HISS gives nitrogen at the oxygen position (N<sub>O</sub>) in cubic O<sub>3</sub>Sc<sub>2</sub> (total magnetic moment 1 μB for q = +4 and 2 μB for q = +3, metastable configuration at q = +3) (remark: it has rearranged away from the named sites; one charge is never the lowest (negative U); this method missed its lab check) a transition level ε(4+/3+) measured from the VBM of 3.96 eV and a transition level ε(4+/3+) measured down from the CBM of 2.70 eV.
r2SCAN+rVV10 predicts that the reaction O-Zr(C5H5)(NMe2)(OH)* + H2O → O-Zr(C5H5)(OH)2* + HNMe2 (co-reactant's ligand exchange; following O-H* + ZrCp(NMe2)3 → O-Zr(C5H5)(NMe2)2* + HNMe2 and then O-Zr(C5H5)(NMe2)2* + H2O → O-Zr(C5H5)(NMe2)(OH)* + HNMe2; the grafted Zr is bonded to one O of the surface) on (101) face of α-cristobalite (SiO<sub>2</sub>) bearing 4.9 single silanols (≡Si–OH) per square nanometre (in-plane supercell area of 1.63 nm²) has a d_Zr–O (newly formed bond, final state) of 2.00 Å and a d_H–O (newly formed bond, final state) of 0.98 Å.
DD-RSH-CAM gives tantalum at an interstitial site (Ta<sub>i</sub>) in orthorhombic Sb<sub>2</sub>Se<sub>3</sub> (remark: this charge state isn't settled) a distance between Ta and its nearest neighbor Se in the +5 charge state of 2.39 Å and a distance between Ta and its nearest neighbor Se in the -1 charge state of 2.36 Å.
r²SCAN predicts that iridium at the gallium position (Ir<sub>Ga</sub>) in ordered Ga<sub>0.75</sub>Al<sub>0.25</sub>P (space group P-43m) (ordered phase of the alloy) (remark: the spin is unsure) has an unpaired electron number in the q = +2 state of 0.0.